Task: estimate the RPBE on r2SCAN+rVV10 geometries result for Ta adatom on freestanding pristine 1H-MoS2 monolayer, biaxially stretched by 4% (remark: the same calculation in r2SCAN+rVV10 missed its lab check; the highest hop lies on one face, not in the crossing).
Answer: penetration transition-state energy vs. free atom -1.79 eV

Q: What does r2SCAN+rVV10 give for Re_1 on monolayer MoS2 (remark: this method missed its lab check on metal adatoms; one such structure, met by chance)?
A: The E_ads relative to the isolated atom, incorporated or surface-restructured configuration is -3.392 eV.

Q: What does RPBE//rev-vdW-DF2 give for the dissociation of adsorbed CH3OH into adsorbed CH2OH and H on Si/Ti-terminated C54 TiSi2(131) (a < b < c setting) (remark: the barrier may be too low, as DFT didn't follow the whole path)?
A: The reaction barrier measured from the adsorbed reactant is 1.23 eV and the transition-state energy referenced to the vapour-phase reactant is 0.45 eV.

Q: What does PBEsol on HSE06 geometries give for an N dangling bond (backed by three Al) (charge 0; spin moment 1 μB; 1.3 Å into the Al0.25Ga0.75N from the interface at the N face (000-1) of Al0.25Ga0.75N; nearest its centre are N at 0.0 Å, Al at 1.9 Å and Al at 1.9 Å) in a stack of Al2O3/Al0.25Ga0.75N(0001) (remark: atoms' shifts narrowly missed their lab check; one small model of the interface; the glass has partly ordered)?
A: The initial-state N 1s BE with the defect minus that without it, for one atom 0.0 Å from the defect center is 0.37 eV, the mean initial-state Al 2p core-electron binding energy shift (ΔCEBE) induced by the defect on 3 atoms lying 1.9 Å from its centre is -0.10 eV, the initial-state Al 2p BE with the defect minus that without it, for one atom 2.8 Å from the defect center is 0.06 eV, the initial-state N 1s BE with the defect minus that without it, for one atom 2.8 Å from the defect center is 0.11 eV, the mean initial-state N 1s core-electron binding energy shift (ΔCEBE) induced by the defect on 2 atoms lying 2.9 Å from its centre is 0.06 eV and the initial-state N 1s BE with the defect minus that without it, for one atom 3.1 Å from the defect center is -0.02 eV.

Task: estimate the r2SCAN result for an In atom (with a share of the trapped electrons; neighbours O at 2.12, 2.19, 2.21 and 2.49 Å; nearest metal In at 2.70 Å; 3.76 Å from the defect) at interstitial H (charge -1; as a hydroxyl; nearest metals Ga at 2.4 Å, Ga at 2.5 Å, In at 2.6 Å, Ga at 2.8 Å and In at 3.2 Å) in a-InGaZnO (In:Ga:Zn = 2:3:1) (remark: not checked against measurements; a learned potential made the glass; the structure isn't a minimum in HSE06; metals trap two of the electrons, and in HSE06 such forms are almost never as stable as charge +1; without the cell's charged background, about 0.2 eV higher per unit of positive charge; with the core hole its sign may differ).
Answer: initial-state contribution to the In 1s binding energy shift from the average over In atoms in the defect-free film 0.33 eV and initial-state indium 1s core-electron binding energy minus that of the same atom without the defect -0.13 eV

Q: What does r2SCAN+rVV10 give for the reaction Sb(CH3)3(g) → Sb(CH3)2* + CH3* (dissociative adsorption; Sb(CH3)2 goes to the P atom and CH3 to the Ga atom) at two bonded surface atoms (bare Ga and bare P) on clean (110) GaP (1.25 nm² supercell) (remark: not checked against measurements)?
A: The pre-reaction adsorption energy (negative = energetically favorable) is -1.22 eV and the product energy relative to the isolated reactants is -1.50 eV.

Task: estimate the r2SCAN result for the recoil ejection of TiCl from the surface of initially bare TiN(100), then modified (added Cl: 5.6 per nm²) (kick along the outward normal to the group TiCl as a whole, which has 5 Ti-N bonds to the surface and whose Ti lies 2.25 Å below the highest atom, 0.71 nm² cell at 0 K).
Answer: mean length of its Ti-N bonds to the surface before the kick 2.16 Å, intragroup Ti-Cl bond length before the kick 2.25 Å, net Bader charge on the group before the kick 1.36 e, net Bader charge of the kicked titanium atom prior to recoil 1.93 e and mean Bader charge on the bonded N neighbors before the kick -1.67 e

Q: What does DD-PBE0 on HSE06 geometries give for potassium on the gallium site in wurtzite gallium nitride (charge -1, spin 1/2, about Cs symmetry, nucleus: Ga with 4 N at 1.93 to 1.95 Å, 4.59 Å from the atom with the most spin, mean of 2 alike) (remark: rough, as it's sensitive to the k-mesh; the isotropic part lacks core polarization)?
A: The Fermi contact term for ⁶⁹Ga is 3.07 MHz and the anisotropic part (A∥ − a_iso)/2 of the ⁶⁹Ga hyperfine interaction is 2.97 MHz.

Q: What does RPBE-D3//r2SCAN+rVV10 give for Zr(NEtMe)4 adsorbed on Si0.5Ge0.5(100), with OH on each dimer's Si and H on its Ge, on alternate sides of the row (0.41 intact molecules per nm²) (remark: not checked against measurements; one random arrangement of the alloy; at best metastable, as a reacted form is lower in r2SCAN+rVV10)?
A: The adsorption energy E_ads (negative = exothermic) is -1.01 eV.

Q: What does r2SCAN give for a Ga atom (bonded to 4 O; 3.96 Å from the defect) at an O vacancy holding one H (charge -1; as H on metal; the missing O was bonded to 2 In and 2 Zn; nearest metals In at 2.0 Å, Zn at 2.0 Å, In at 2.1 Å, Zn at 2.3 Å and Ga at 3.4 Å) in a-InGaZnO (In:Ga:Zn = 2:1:2) (remark: not checked against measurements; a learned potential made the glass; it may ionize in a larger cell; metals trap two of the electrons, and in HSE06 such forms are almost never as stable as charge +1; without the cell's charged background, about 0.2 eV higher per unit of positive charge; with the core hole its sign may differ)?
A: The initial-state contribution to the Ga 1s binding energy shift from the average over Ga atoms in the defect-free film is -0.06 eV and the initial-state gallium 1s core-electron binding energy minus that of the same atom without the defect is -0.03 eV.

Q: What does PW6B95-D3(BJ)//ωB97X-D3(BJ) give for gas-phase abstraction from W(CH3)6 by CH3 to form W(CH2)(CH3)5 and CH4 (remark: the same calculation in ωB97M-V missed its lab check on activation energies)?
A: The activation enthalpy at 298 K relative to the separated reactants on the doublet surface is 20.1 kJ/mol.

Task: estimate the r2SCAN+rVV10 result for SiHMe3 adsorbed on bare wurtzite ZnO(10-10) (coverage 0.75 per nm², reacted: split into SiC3H9 (on O) and H (on Zn), 1 Si-H bond opened) (remark: not checked against measurements; other products may be lower).
Answer: reactive adsorption energy relative to the gas-phase molecule (negative = exothermic) -1.79 eV

Task: estimate the harmonic transition-state theory on rev-vdW-DF2 result for Ir(CH2CHCH2)(CO)3(a) → Ir(CH2CCH2)(CO)3(a) + H(a) on the Ir(211) surface with a preadsorbed hydrogen density of 5.5 atoms/nm² (surface cell area 1.82 nm²) (remark: this method missed its lab check on clean surfaces' barriers; may be too fast, as any rise to the separated fragments isn't counted).
Answer: log10 of the reactive sticking coefficient at 300 °C, neglecting site blocking by the layer 0.0

Q: What does ωB97M-V/SMD//B3LYP-D4 give for the aqueous cleavage of the Ti-N bond of TiF3-NHTi(OH)3 (a cluster model of the oxidised surface of a nitride of Ti) by HF (3 further explicit waters, etchant at 1 mol/L, a path on which the metal first binds the new group) (remark: this method missed its lab check; the change with temperature is unreliable; the metal has fewer neighbors than in many solids, so may react far more easily than its film; the metal may hold too few waters; ωB97M-V's barriers on metals are below measured ones; forms with a further bridge, which can be much lower, were left out)?
A: The Gibbs energy of activation at 80 °C taken as the largest increase from the reactants or any preceding minimum is 34.2 kJ/mol and the common logarithm of the transition-state theory (TST) rate per bond per second in 1 molar etchant at 80 °C is 7.8.

Q: What does PBEsol + Landauer transport give for Ru at the symmetric Σ9 (114)[1-10] tilt GB in W (bcc) (taking the place of tungsten atoms, 2.35 solute atoms per square nanometre) (remark: the same calculation in r2SCAN missed its lab check on pure metals' clean boundaries; may not be converged)?
A: The additional specific resistance due to the solute is 0.12 fΩ m², the RA is 1.34 fΩ m², the 1 − T̄ (T̄ = mean electron transmission probability) is 56.1 % and the Landauer conductance per unit cross-sectional area is 0.4178 ×10¹⁵ S/m².

Task: estimate the r2SCAN result for a Ga atom (bonded to 6 O; 3.34 Å from the defect) at interstitial H (charge -1; as H on metal; nearest metals Ga at 1.6 Å, Ga at 2.1 Å, In at 3.1 Å, Ga at 3.3 Å and Ga at 3.4 Å) in a-InGaZnO (In:Ga:Zn = 1:4:1) (remark: such values missed their lab check; a learned potential made the glass; usually not the lowest form at this charge; includes a lasting rearrangement of the glass).
Answer: ⁷¹Ga quadrupolar coupling constant C_Q 12.1 MHz and asymmetry ηQ of the quadrupole coupling tensor 0.81

Q: What does r2SCAN give for scandium on the hafnium site in tetragonal hafnium silicate (space group I4_1/amd) (total magnetic moment 1 μB for q = 0 and 0 μB for q = -1) (remark: the same atoms are lower as another defect; depends on the cell's size; such values missed their lab check)?
A: The effective phonon energy at charge 0, 0/-1 configuration coordinate is 31 meV, the ΔE_rel at q = -1, initial geometry q = 0 is 0.33 eV, the Huang–Rhys factor S for relaxation in charge state -1 from the geometry of charge state 0 is 4.0, the effective phonon energy at charge -1, 0/-1 configuration coordinate is 37 meV and the emission linewidth at 0 K for electron capture by the 0 charge state is 0.41 eV.

Task: estimate the transition-state theory on r2SCAN+rVV10 result for the reaction Sr-O + NH3 → Sr-NH2 + H-O of one molecule with one Sr-O bond in amorphous SrTiO3 (at one 2.54 Å bond picked for a low transition state, with the attacked Sr bonded to 6 O, and the leaving O to 1 Ti and 3 Sr at angles of 98°, 109° and 133° to the bond) (remark: not checked against measurements; a learned potential made the glass; other bonds change too; may be several orders of magnitude too high; the search is unsure in glasses with a metal; the attacked bond doesn't fully break; no tunnelling or back reaction).
Answer: log10 rate coefficient (s⁻¹, molecule already at the bond, 25 °C) 6.0 and log10 per-bond rate (s⁻¹, equilibrated with 1 bar of gas, 25 °C) 2.0

Q: What does optB88-vdW//rev-vdW-DF2 give for the reaction Ru(acac)2(CO)2* → Ru(acac)2(CO)* + CO* on Al-terminated RuAl(100) precovered with 1.9 CH3CH(CH2)CH3 per nm² (1.61 nm² cell, acac: acetylacetonate) (remark: the same calculation in rev-vdW-DF2 missed its lab check on clean surfaces' barriers; it binds differently on the clean surface)?
A: The transition-state destabilisation relative to the clean surface, both energies referenced to the gas (positive = less stable) is -1.47 eV.

Q: What does PBEsol give for Y-doped layered hexagonal AlN (33.3% of cation sites, layers held flat) (in-plane lattice fixed to that of wurtzite (0001) at +2% biaxial strain, one Al32Y16N48 special quasirandom structure) (remark: not checked against measurements)?
A: The relative energy with respect to the wurtzite film is 197.9 meV per formula unit.

Task: estimate the PBEsol ΔSCF on r2SCAN+rVV10 geometries result for an O atom (bonded to H and C, and to Hf of the surface; donating an H bond to O) of intact adsorbed iPrOH on bare (001) surface of monoclinic HfO2 (0.95 nm⁻² coverage) (remark: its lab check passed, but had no case like this; the surface is metastable, as it has a lower form; at best metastable, as a reacted form is lower; a bond of the surface opens).
Answer: EB(O 1s) (adsorbate-free surface E_vac = 0, calibrated to one experimental line) 538.86 eV and ΔBE(O 1s) vs. the substrate peak 2.68 eV

Task: estimate the PBEsol result for the band of the bend of SiH bonded to three Si (2 modes per cell) at the reacting site after the step SnH4(g) → SnH3* + H* (at neighbouring atoms of two dimers in one row (bare Si and bare Ge)) on clean Si(001)-(2×1) surface (cell area 2.4 nm²) (remark: the product may have lower forms).
Answer: intensity-weighted mean harmonic frequency 570 cm^-1

Task: estimate the r2SCAN+rVV10//rev-vdW-DF2 result for Al(C2H5)3 adsorbed on Al-terminated γ-TiAl(110) precovered with 8.8 Cl per nm² (surface cell area 1.37 nm²) (remark: the same calculation in rev-vdW-DF2 missed its lab check on clean surfaces; the surface itself rearranges; the layer rearranges into a lower form than its reference; an adsorbed state may be short-lived; the search may have missed a lower arrangement of the layer; may include a further rebuilding of the surface; the layer is metastable; the slab's lower magnetic state isn't used).
Answer: E_ads (negative if bound) -0.71 eV

Task: estimate the RPBE//r2SCAN+rVV10 result for the etch step (*O)SiF3 + HF(g) + HF(g) → *OH + HF(g) + SiF4(g) (HF breaking the last Si-O back bond, with a second HF as the proton's relay; once the site has reacted with 2 HF) on α-cristobalite SiO2(101) with 4.9 NH2 per nm² (1.63 nm² cell) (remark: not checked against measurements; a better way to the gas may need less; the surface is metastable, as it has a lower form).
Answer: E_des (both gaseous products together) 0.23 eV